DFT results

1. Zr4SnC2Se (P-6m2, No. 187): vdW-DF3-opt2 calculated band gap 0.00 eV
2. Ba3GeSe4 (P4/mmm, No. 123): r²SCAN onset of strong absorption (10 per μm) 1.609 eV, reflectance at 589 nm 36.86 %, refractive index at 589 nm 3.205, extinction coefficient at 589 nm 1.619, refractive index at 193 nm 2.155, extinction coefficient at 193 nm 1.388
3. Sr2CaGa2As4 (C2/m), -3.6% biaxial strain in the (001) plane, other dimensions held: r²SCAN energy relative to the unstrained cell 27.06 meV/atom, mean in-plane stress, positive in tension -5.046 GPa
4. Sc2Ni4AlSi3 (P-4m2), +3.38% shear strain between [110] and [001]: PET-MAD-S 1.6 (machine-learned potential) energy relative to the unstrained cell 3.306 meV/atom, shear stress 2.315 GPa